Calculated properties

Calculations on a surface Hf atom (bonded to 5 O and H; 0.9 Å below the adsorbate-free surface's top heavy atom) beside intact adsorbed GeH4 on clean monoclinic HfO$_{2}$(001) surface (surface coverage 0.95 nm⁻²) with r2SCAN ΔSCF on r2SCAN+rVV10 geometries (remark: its lab check passed, but had no case like this; the surface is metastable, as it has a lower form; at best metastable, as a reacted form is lower; less sure for a transition metal in a compound) yield a core-level Hf 4f7/2 binding-energy shift (relative to the substrate's own line) of 0.01 eV, an initial-state part of the Hf 4f7/2 shift (relative to the substrate's own line) of -0.11 eV and a final-state (screening) part of the Hf 4f7/2 shift (relative to the substrate's own line) of 0.12 eV.